Calculated properties

GGA-PBEsol run on Co5Si (Cmmm, no. 65), on the lattice of Co5Ge finished: near-Fermi-level density of states (DOS, window half-width ≈ 0.2 eV) = 1.228 states/eV per atom, spin polarization near the Fermi level = -49.38 %, largest local spin magnetic moment μ_spin = 1.348 μ_B, magneto-crystalline anisotropy energy per atom (positive values indicate an easy axis) = 0.000 meV per atom, magnetocrystalline anisotropy energy per unit volume (positive values favor an easy axis) = 0.003 MJ/m³, μ_orb of the most magnetic element = 0.054 μ_B
HSE run on Zr6GeSi (P-6m2) finished: near-Fermi-level density of states (DOS, window half-width ≈ 0.2 eV) = 0.553 states/eV per atom
GGA-PBEsol run on ZnInPO (Pmc21, no. 26), -2.25% uniaxial strain along [100], other dimensions held finished: near-Fermi-level density of states (DOS, window half-width ≈ 0.2 eV) = 0.089 states/eV per atom, E_strained − E_unstrained = 4.925 meV per atom, stress along the uniaxial loading direction (positive for tension) = -3.834 GPa
HSE run on Mn2Ti2CSi2 (I4/mmm, no. 139), on the lattice of Mn2Zr2CSi2 finished: near-Fermi-level density of states (DOS, window half-width ≈ 0.2 eV) = 0.337 states/eV per atom, spin polarization near the Fermi level = -48.12 %, largest local spin magnetic moment μ_spin = 3.508 μ_B
HSE run on ReCo3 (P63/mmc, no. 194), on the lattice of ReIr3 (remark: doubtful: the cell isn't fully relaxed) finished: near-Fermi-level density of states (DOS, window half-width ≈ 0.2 eV) = 0.440 states/eV per atom, spin polarization near the Fermi level = -33.06 %, largest local spin magnetic moment μ_spin = 2.341 μ_B
AM05 run on Nb3WCo2Ge3 (Amm2, no. 38) finished: near-Fermi-level density of states (DOS, window half-width ≈ 0.2 eV) = 0.784 states/eV per atom, largest local spin magnetic moment μ_spin = 0.000 μ_B
GGA-PBEsol run on Rh3ReAs4 (Pm, no. 6), +2% biaxial strain in the (001) plane finished: near-Fermi-level density of states (DOS, window half-width ≈ 0.2 eV) = 0.577 states/eV per atom, E_strained − E_unstrained = 9.903 meV per atom, mean biaxial stress (tension positive) = 4.894 GPa
r²SCAN run on B5NPSb3 (Cm) finished: near-Fermi-level density of states (DOS, window half-width ≈ 0.2 eV) = 0.035 states/eV per atom